Simulation summary

| Compound | Case | Method | Result |
|---|---|---|---|
| Si-I | Sn–C complex (Sn_Si–C_i), charge +1, Cs symmetry | RPBE at r2SCAN's lattice | average C–Si bond length (3 bonds of the defect C, 64-site supercell, single k-point) 1.811 Å |
| low quartz (SiO2) | C–Na complex (C_O–Na_i), charge -1, C1 symmetry | r²SCAN | interatomic distance d_C–Si from the defect C, averaged over 3 adjacent Si atoms 1.750 Å; net μ_spin 0 Bohr magnetons |